Calculated properties

* free-standing (001) slab of monoclinic (P21/c) ZrO2 with 6 cation layers, 2 N substituted for 3 O, 1× per 27 Å² surface cell on each side: r2SCAN+rVV10 (remark: not checked against measurements) spacing between cation layers 1 and 2 (counted from the surface, mean of both faces) 2.434 Å, spacing between cation layers 2 and 3 (counted from the surface, mean of both faces) 2.619 Å, spacing between cation layers 3 and 4 (counted from the surface, mean of both faces) 2.641 Å
* a free-standing (101) film of 8 cation layers cut from polar orthorhombic (Pca21) Hf0.5Zr0.5O2, polar axis c, Hf and Zr in alternate planes, with 1 × (NH2⁻ added on the positive face and H⁺ added on the negative face) per 37 Å² cell: r2SCAN+rVV10 (remark: not checked against measurements) spacing between cation layers 1 and 2 (counted from the polarization's positive face) 1.655 Å, spacing between cation layers 2 and 3 (counted from the polarization's positive face) 1.861 Å, spacing between cation layers 3 and 4 (counted from the polarization's positive face) 1.827 Å, spacing between cation layers 4 and 5 (counted from the polarization's positive face) 1.819 Å, spacing between cation layers 5 and 6 (counted from the polarization's positive face) 1.787 Å, spacing between cation layers 6 and 7 (counted from the polarization's positive face) 1.908 Å
* free-standing (110) slab of monoclinic (P21/c) HfO2 with 4 cation layers, bare surfaces: r2SCAN+rVV10 (remark: not checked against measurements) spacing between cation layers 1 and 2 (counted from the surface, mean of both faces) 1.183 Å, spacing between cation layers 2 and 3 (counted from the surface, mean of both faces) 2.404 Å
* a free-standing (110) film of 10 cation layers cut from zinc blende (F-43m) AlN, indexed on a 4.4 × 4.4 × 4.4 Å cell, 2×2 cell, with 5 H2O taken up on each face per 54 Å² cell: r2SCAN+rVV10 (remark: not checked against measurements) spacing between cation layers 1 and 2 (counted from the surface, mean of both faces) 1.628 Å, spacing between cation layers 2 and 3 (counted from the surface, mean of both faces) 1.509 Å, spacing between cation layers 3 and 4 (counted from the surface, mean of both faces) 1.558 Å, spacing between cation layers 4 and 5 (counted from the surface, mean of both faces) 1.534 Å, spacing between cation layers 5 and 6 (counted from the surface, mean of both faces) 1.549 Å
* (11-20) slab in vacuum with 10 cation layers cleaved from bulk wurtzite ZnO (space group P6_3mc), H2O coverage of 1 per 29 Å² on each side: r2SCAN+rVV10 (remark: not checked against measurements) spacing between cation layers 1 and 2 (counted from the surface, mean of both faces) 1.455 Å, spacing between cation layers 2 and 3 (counted from the surface, mean of both faces) 1.663 Å, spacing between cation layers 3 and 4 (counted from the surface, mean of both faces) 1.592 Å, spacing between cation layers 4 and 5 (counted from the surface, mean of both faces) 1.627 Å, spacing between cation layers 5 and 6 (counted from the surface, mean of both faces) 1.605 Å
* a free-standing (100) film of 6 cation layers cut from brookite (Pbca) TiO2, indexed on a 9.2 × 5.4 × 5.1 Å cell, with 1 H2O taken up on each face per 28 Å² cell: r2SCAN+rVV10 (remark: not checked against measurements) spacing between cation layers 1 and 2 (counted from the surface, mean of both faces) 2.310 Å, spacing between cation layers 2 and 3 (counted from the surface, mean of both faces) 2.218 Å, spacing between cation layers 3 and 4 (counted from the surface, mean of both faces) 2.346 Å
* unsupported (100) thin film of β-phase (C2/m) Ga2O3 with a thickness of 6 cation layers, indexed with a = 12.2 Å, b = 3.0 Å, c = 5.8 Å, clean slab biaxially strained by -2%: r2SCAN+rVV10 (remark: not checked against measurements) spacing between cation layers 1 and 2 (counted from the surface, mean of both faces) 3.010 Å, spacing between cation layers 2 and 3 (counted from the surface, mean of both faces) 3.050 Å, spacing between cation layers 3 and 4 (counted from the surface, mean of both faces) 3.013 Å
* a free-standing (11-20) film of 6 cation layers cut from α (corundum, R-3c) Al2O3, indexed on a 4.8 × 4.8 × 13.0 Å cell, at +2% biaxial strain, bare: r2SCAN+rVV10 (remark: not checked against measurements) spacing between cation layers 1 and 2 (counted from the surface, mean of both faces) 2.328 Å, spacing between cation layers 2 and 3 (counted from the surface, mean of both faces) 2.356 Å, spacing between cation layers 3 and 4 (counted from the surface, mean of both faces) 2.348 Å
* 8-cation-layer CeO2(110) slab (fluorite, Fm-3m) in vacuum, H2O coverage of 1 per 42 Å² on each side: r2SCAN+rVV10 (remark: not checked against measurements; sensitive to the arrangement of H) spacing between cation layers 1 and 2 (counted from the face with the higher vacuum level) 1.810 Å, spacing between cation layers 2 and 3 (counted from the face with the higher vacuum level) 1.970 Å, spacing between cation layers 3 and 4 (counted from the face with the higher vacuum level) 1.896 Å, spacing between cation layers 4 and 5 (counted from the face with the higher vacuum level) 1.937 Å, spacing between cation layers 5 and 6 (counted from the face with the higher vacuum level) 1.896 Å, spacing between cation layers 6 and 7 (counted from the face with the higher vacuum level) 1.971 Å
* free-standing rutile (P42/mnm) GeO2(101) slab with 6 cation layers, bare surfaces: r2SCAN+rVV10 (remark: not checked against measurements) spacing between cation layers 1 and 2 (counted from the surface, mean of both faces) 2.407 Å, spacing between cation layers 2 and 3 (counted from the surface, mean of both faces) 2.418 Å, spacing between cation layers 3 and 4 (counted from the surface, mean of both faces) 2.405 Å
* (0001) slab in vacuum with 5 cation layers cleaved from bulk wurtzite GaN (space group P6_3mc), bare surfaces: r2SCAN+rVV10 (remark: not checked against measurements; it may have no barrier to the lower form; only metastable) spacing between cation layers 1 and 2 (counted from the polarization's positive face) 2.621 Å, spacing between cation layers 2 and 3 (counted from the polarization's positive face) 2.579 Å, spacing between cation layers 3 and 4 (counted from the polarization's positive face) 2.581 Å, spacing between cation layers 4 and 5 (counted from the polarization's positive face) 2.601 Å